Calculated properties

monoclinic Al1 Cu2 In1 O4 (C2/m), +1% uniaxial strain parallel to [100]; PBE (remark: doubtful); m_h* (harmonic average over directions): 3.042 m₀